We ran optB88-vdW on Lu₂PbCl₂ in R3̄m (remark: without LO-TO splitting) and found that its highest zone-center phonon frequency is 203 cm-1.
We ran r²SCAN+SOC on Ti₄Pt₄In₂BiSb in I4̄ and found that its hole mass (harmonic mean over directions) is 0.732 m_e.
When HfAlS in P4/nmm is calculated with r2SCAN meta-GGA, the formation energy is -1.02 eV/atom.
When Zr₃Nb₃N₄ in R32 is calculated with r2SCAN meta-GGA, the density is 7.564 g/cm³, the mean distance to the nearest neighbour is 2.195 Å, the lattice constant a is 5.465 Å, the lattice constant c is 15.49 Å and the mean distance from the Nb site to its 4 nearest neighbours is 2.193 Å.
When Pb₂HgSSe₂ in P3m1 is calculated with r2SCAN meta-GGA, the density is 6.463 g/cm³, the mean distance to the nearest neighbour is 2.755 Å, the lattice constant a is 4.329 Å, the lattice constant c is 12.74 Å and the mean distance from the Pb site to its 4 nearest neighbours is 2.944 Å.
We ran r²SCAN+D3(BJ) on HfZrS₃Te in Cm and found that its formation energy is -1.65 eV/atom.
When Hf4AsGaN2 in P-6m2 is calculated with HSE06 hybrid DFT, the calculated band gap is 0.00 eV.
We ran DFT (PBEsol) on Pb3CdSe2Te2 in R3m (remark: without LO-TO splitting) and found that its highest zone-center phonon frequency is 173 cm-1.
When Cu7Ge in Fm-3m is calculated with GFN1-xTB (tight binding), the longitudinal speed of sound in a polycrystal is 3.562 km/s, the transverse speed of sound in a polycrystal is 1.407 km/s and the elastic Debye temperature is 195.7 K.
When Mo4CoSi in I422 is calculated with GAM, the formation energy is -0.33 eV/atom.
We ran DFT (PBEsol) on Ca₃ZnSn₂ in P4/mmm and found that its bulk modulus is 41 GPa.
When AuGaTe₂ in I4̄2d (+3.6% strain along the [110] axis, no transverse cell relaxation) is calculated with r2SCAN meta-GGA, the lowest optical phonon at the zone centre (negative if imaginary) is 15.77 cm⁻¹.
We ran HSE12s on Co2CuAl3 in Cmmm and found that its volume is 11.7 Å³/atom.
We ran r²SCAN+D4 on Ca₂SF₂ in P3̄m1 (+3% shear deformation between [0001] and [11̄00]) and found that its energy relative to the unstrained cell is 2.503 meV/atom and its shear stress is 1.553 GPa.
When CdHgZn5Se7 in R3m is calculated with DFT-LDA, the calculated smallest direct gap is 0.206 eV.
We ran HSE06+D3 on SiHF₃ in Cmc2₁ (at 6 gigapascals) and found that its longest distance from H to its first shell of neighbours is 1.441 Å and its change in volume is -31.49 %.
We ran DFT (PBEsol) on TaRhCoZn in I4̄m2 (at 20 gigapascals) and found that its lowest optical phonon at the zone centre (negative if imaginary) is 167.8 cm⁻¹.
We ran HSE06 hybrid DFT on BaCaCu in I4mm and found that its density of states within about 0.2 eV of the Fermi level is 0.766 states/eV per atom and its mean Fermi velocity is 4.172 10⁵ m/s.
When La2NiGe3 in Pmm2 is calculated with DFT (PBEsol), the density of states within about 0.2 eV of the Fermi level is 0.465 states/eV per atom, the shear modulus (Hill average) is 52.27 GPa, the Young's modulus (Hill average) is 130.7 GPa, the Drude plasma energy (mean over directions) is 2.359 eV, the resistivity times mean free path, ρλ (mean over directions) is 36.33 10⁻¹⁶ Ω m² and the Poisson's ratio (Hill average) is 0.250.
We ran optB88-vdW on Yb3LuCo8 in P-4m2 (remark: 4f moments left out) and found that its net magnetic moment is 0.49 μB/atom.
We ran DFT (PBEsol) on Rb₂LaYTe₄ in P2/m and found that its elastic Debye temperature is 177.3 K.
When Ta₂Nb₃W in R3̄m is calculated with HSE06 hybrid DFT, the bulk modulus is 217 GPa.
We ran M05-2X on NaAgCl₂ in P4̄m2 and found that its calculated band gap is 6.66 eV.
When RuRhAu2 in I-4m2 is calculated with DFT (PBEsol) (remark: without LO-TO splitting), the highest zone-center phonon frequency is 202 cm-1.
When K2SeSO8 in P1 is calculated with MACE-MPA-0 (machine-learned potential), the bulk modulus is 17 GPa.
When ordered SnS₁.₅Te₀.₅ in P3m1 is calculated with rev-vdW-DF2, the lowest optical phonon at the zone centre (negative if imaginary) is 29.60 cm⁻¹.
When Sr2Ga2Si2PN5 in P1 is calculated with HSE06 hybrid DFT, the calculated band gap is 3.53 eV.
When ordered In₀.₇₅Ga₀.₂₅N in I4̄2m is calculated with r2SCAN meta-GGA, the density is 6.762 g/cm³, the mean distance to the nearest neighbour is 2.038 Å, the lattice constant a is 4.877 Å, the lattice constant c is 9.707 Å and the mean distance from the N site to its 4 nearest neighbours is 2.112 Å.
We ran PET-MAD-S 1.6 (machine-learned potential) on Li₃InAg₂At₆ in P31m (remark: without LO-TO splitting) and found that its highest zone-center phonon frequency is 257 cm-1.
We ran DFT (PBEsol) on Sc2AlO in P63/mmc and found that its calculated band gap is 0.00 eV.
When RbLiTeI₆ in P312 is calculated with PBEsol+D3 (remark: doubtful: it relaxed to a cell whose proportions differ from the given one's by over 8%), the calculated smallest direct gap is 1.586 eV.
We ran DFT (PBEsol) on half-Heusler HfIrBi and found that its lowest optical phonon at the zone centre (negative if imaginary) is 138.7 cm⁻¹.